When the gas-phase reaction SiCl4 + H2O → SiCl3(OH) + HCl is calculated with transition-state theory on ωB97M-V//PBE0-D3(BJ) (remark: not checked against measurements; the barrier from the reactants' complex may be much higher), the log10 of the rate per molecule in s⁻¹ under 100 Pa of the co-reactant (200 °C) is -6.6, the log10 of the rate per molecule in s⁻¹ under 100 Pa of the co-reactant (300 °C) is -4.9 and the log10 of the rate per molecule in s⁻¹ under 100 Pa of the co-reactant (400 °C) is -3.7.
When gaseous RuF2(OH)⁻ (anion of: difluoro(hydroxo)ruthenium) is calculated with ωB97M-V//ωB97X-D3(BJ) (remark: a ground state's spin is unsure), the ground-state spin multiplicity is 5.
When an isolated slab with 3 metal-atom layers built from bulk P21/c HfO₂ in the (-111) orientation (clean slab with optimized in-plane lattice vectors, areas as cleaved) is calculated with r²SCAN+rVV10 (remark: not checked against measurements), the mean cation Bader charge in cation layer 1 (counted from the surface, mean of both faces) is 2.62 e and the mean cation Bader charge in cation layer 2 (counted from the surface, mean of both faces) is 2.65 e.
We ran HSE06-D3(BJ)//r²SCAN+rVV10 on the etch step (*N)2(*NH)Si(OH) + HCl(g) → (*N)(*NH)SiCl(OH) + *NH (HCl breaking the Si-N back bond (to *N)) on β-Si3N4(0001) with 6.0 OH and 6.0 NH per nm² (1.50 nm² cell) (remark: one edge is a state of the slab's back; the surface is metastable, as it has a lower form) and found that its theoretical gap of the thin slab with its surface states (before the step) is 5.02 eV, its highest occupied level of the slab (before the step, relative to vacuum) is -7.26 eV, its lowest unoccupied level of the slab (before the step, relative to vacuum) is -2.24 eV and its theoretical gap of the thin slab with its surface states (with the products adsorbed) is 5.03 eV.